{"compound": "monoclinic NH4SmI4", "space_group": "P2/c, monoclinic", "method": "HSE06", "remark": "4f levels left out", "calculated band gap [eV]": 4.04}